DFT results

HSE06 run on ZnCdS2 (No. 160), (11-20) surface, 9.8 Å film finished: conduction band minimum below the vacuum level = 3.65 eV
LDA run on Ni4Fe (No. 71) finished: DOS within ~0.2 eV of EF = 1.202 states/eV per atom, near-EF spin polarization = -65.67 %, maximum atom-resolved spin moment = 2.452 μ_B
HSE06@PBE run on W2S3Se (No. 8), sheet, 3 layers (remark: doubtful) finished: ionization potential = 5.70 eV
PBE+D3(BJ) run on rock-salt LiCl (No. 225), (110) surface, 10.7 Å film finished: ionization potential = 6.71 eV
r2SCAN+SOC run on VIr3 (I4/mmm), neutral V-on-Ir antisite (site 1 of 2), 32-atom cell, Ir-rich finished: energy of formation = 1.43 eV
MACE-MPA-0 (machine-learned potential) run on Ru3NiGeSi (No. 31) finished: incompressibility = 237 GPa
PBE+D3(BJ) run on Sn3GeS8 (No. 121) (remark: doubtful) finished: relative permittivity εr (electronic contribution, averaged over directions) = 6.791, directionally averaged long-wavelength refractive index = 2.606
PBEsol run on sulvanite-type NbCu3S4, neutral niobium-site vacancy, 32-atom cell finished: total magnetic moment per cell = 1 μ_B, maximum atom-resolved spin moment = 0.095 μ_B
PBEsol run on Ge4CoSi11 (Cm), close pair (remark: doubtful: the reference from which the result counts may be unsound) finished: pair association energy (negative favors association) = -0.152 eV
LDA run on NiSi2 (Fm-3m), (111) surface, 18.7 Å film finished: calculated band gap = 0.00 eV
r2SCAN run on tetragonal WSi2, (001) surface, 15.7 Å film finished: DOS within ~0.2 eV of EF = 0.255 states/eV per atom
PBEsol run on AlZn2CuSe4 (No. 121), cadmium incorporated on the aluminum sublattice, 1 in 4 (remark: doubtful: it includes the strain energy of another functional's geometry) finished: substitution energy E_sub = 1.48 eV